Simulation summary

formula & space group & case & method & result & lab value \\
\hline
CsBF$_4$ (cesium fluoroborate) & I4$_1$/amd, No. 141 & - & HSE06 hybrid DFT & theoretical band gap 10.19 eV & - \\
FeCr2O7 & C2 & element: Li & r²SCAN+U & theoretical bandgap of the Li-filled structure 1.11 eV & - \\
MnO$_2$Tl & P$\bar{1}$, No. 2 & - & GGA-PBEsol & maximum on-site magnetic moment 2.95 Bohr magnetons; magnetic polarization J 0.00 T; energy change from FM to the most stable non-FM ordering -121 meV per magnetic atom & - \\
Cs$_3$F$_4$S$_2$Sb & P1, No. 1 & - & r2SCAN meta-GGA & total magnetic moment per atom 0.00 Bohr magnetons per atom & - \\
BaBiCsO$_4$ & I4mm, No. 107 & - & r²SCANh & theoretical minimum direct energy gap 2.71 eV; D$_{calc}$ 7.01 g/cm³; decomposition energy ΔE$_d$ (compound minus competing phases) 8 meV/atom & - \\
KClO$_4$ (perchlorate of potash) & I4$_1$/a, No. 88 & spin-unpolarized & GGA-PBE & formation energy from the elements -0.62 eV atom⁻¹ & KClO4 (Pnma): formation enthalpy -433.46 kJ/mol (298 K) \\
H$_6$Mn$_5$N$_2$Se$_5$ & Imm2, No. 44 & - & r²SCAN+rVV10 & energy change from FM to the most stable non-FM ordering -303 meV per magnetic atom & - \\
K2CoVO4(OH) & Cc & - & r²SCAN+U & maximum on-site magnetic moment 2.48 Bohr magnetons; magnetic polarization J 0.00 T; energy change from FM to the most stable non-FM ordering -23 meV per magnetic atom & - \\